Computed values

Task: estimate the r²SCAN result for the Mg-Si pair (Mg_Si–Si_N) in β-silicon nitride (C1 geometry, q = -1) (remark: the structure may be metastable in r2SCAN).
Answer: mean Mg–N distance (defect Mg to 3 N neighbours) 1.927 Å and total spin magnetic moment 0 μ_B